Calculated properties

| formula | space group | case | theory | remark | formation enthalpy [eV] |
|---|---|---|---|---|---|
| WGeSi | I4mm, #107 | neutral Ge_Si, -1% biaxial (001) strain, 27-atom supercell, elemental reference states | PBE | - | 0.6 |
| NbW2CN2 | P-6m2, #187 | neutral Vac_W, supercell size: 24 atoms, reference: pure elements | PBE | doubtful: it includes the strain energy of another functional's geometry | 2.4 |
| Mg4CdZnO6 | P2/m, #10 | neutral Vac_O (site 3 of 4), supercell size: 24 atoms, reference: pure elements | PBEsol | - | 6.7 |
| Ge2STe | Pm, #6 | neutral Ge_Te, supercell size: 32 atoms, reference: pure elements | LDA | doubtful | 1.0 |
| MgBe2As2 | P-3m1, #164 | neutral Vac_Be, supercell size: 45 atoms, reference: pure elements | r²SCAN+D3(BJ)-ATM | - | 1.4 |
| Cd2Hg3Se2Te3 | Cm, #8 | neutral Vac_Hg (site 3 of 3), supercell size: 30 atoms, reference: pure elements | PBE | - | 1.8 |
| CuCoAl2 | P4/mmm, #123 | neutral Co_Al, supercell size: 32 atoms, reference: pure elements | PET-OMat-S (machine-learned potential) | - | 1.1 |
| HfZrTiN3 | P3m1, #156 | neutral Vac_N (next to 3 Hf and 3 Ti), supercell size: 24 atoms, reference: pure elements | PET-OMAD-S (machine-learned potential) | - | 3.1 |
| SnSi4C5 | P3m1, #156 | neutral Vac_C (site 2 of 5), supercell size: 30 atoms, reference: pure elements | MACE-MPA-0+D3(BJ) (machine-learned potential) | - | -0.8 |
| C40 chromium disilicide | P6222, #180 | neutral Vac_Si, in the silicon-rich limit, using a cell of 27 atoms | SevenNet-0 (machine-learned potential) | - | 0.8 |
| SnGe5Si2 | P3m1, #156 | neutral Vac_Ge (next to 3 Si and 1 Sn), supercell size: 32 atoms, reference: pure elements | PET-OMat-S (machine-learned potential) | - | 1.3 |
| TaWSSe3 | P3m1, #156 | neutral Vac_Ta, supercell size: 24 atoms, reference: pure elements | PET-OMAD-S (machine-learned potential) | doubtful: it includes the strain energy of another functional's geometry | 4.3 |
| Bi3SbSTe5 | P1, #1 | neutral Vac_Te (site 5 of 5), supercell size: 30 atoms, reference: pure elements | PBE+D3(BJ) | - | 1.5 |
| CoFe | R-3m, #166 | neutral Fe_Co, in the iron-rich limit, using a cell of 32 atoms | MACE-MPA-0 (machine-learned potential) | - | 0.2 |
| HgBa2CuO4 | P4/mmm, #123 | neutral Hg_i, supercell size: 32 atoms, reference: pure elements | PBEsol | - | 1.2 |
| BiInSb2Te6 | Imm2, #44 | neutral Vac_Te (site 6 of 6), supercell size: 30 atoms, reference: pure elements | SCAN | doubtful: it includes the strain energy of another functional's geometry | 0.0 |
| ilmenite-type lithium tantalate | R-3, #148 | neutral Vac_Li, supercell size: 40 atoms, reference: pure elements | PBE | - | 5.4 |
| KLiTi4O8 | F-43m, #216 | neutral Vac_O (3-fold site), supercell size: 28 atoms, reference: pure elements | MACE-MPA-0 (machine-learned potential) | - | 4.1 |
| Ga4Al2N5P | P3m1, #156 | neutral Vac_Al (site 2 of 2), supercell size: 36 atoms, reference: pure elements | PET-OMat-S (machine-learned potential) | - | 7.0 |
| CoNi4Si10 | Immm | neutral Co-on-Ni antisite (site 2 of 2), 30-atom cell, from the pure elements | PBEsol | - | -0.7 |
| InCu3O2 | R-3m, #166 | neutral Vac_In, supercell size: 24 atoms, reference: pure elements | PBEsol | - | 0.6 |
| MoO3-II | P21/m | neutral Mo vacancy, 32-atom cell, O-rich | LDA | doubtful: it includes the strain energy of another functional's geometry | 2.0 |
| Ge3Br2I4 | P-3m1, #164 | neutral Vac_I (site 1 of 2), supercell size: 36 atoms, reference: pure elements | rev-vdW-DF2 | - | 2.6 |
| MoPO5 | P4/n | neutral Mo vacancy, 28-atom cell, from the pure elements | r2SCAN | - | 11.1 |